- TiNbMo₁₄ (Cmmm), neutral Mo vacancy (site 1 of 6), supercell of 32 atoms: r2SCAN+D3(BJ) average DOS within approximately ±0.4 eV of the Fermi level 0.646 states/eV per atom
- ZrTiSe₄ (P2/m), W substitutional on Zr, 1-in-4 replacement: rVV10 average DOS within approximately ±0.4 eV of the Fermi level 0.453 states/eV per atom
- VNbO₄ (P6̄m2), neutral O vacancy (4-fold site), supercell of 24 atoms: DFT (LDA) average DOS within approximately ±0.4 eV of the Fermi level 0.615 states/eV per atom, degree of spin polarisation around E_F 0.36 %, total magnetic moment per cell 0.752 μB, highest spin moment of any atom 0.518 μB
- Ca₂La₂Ru (P2/m): DFT-r2SCAN average DOS within approximately ±0.4 eV of the Fermi level 0.906 states/eV per atom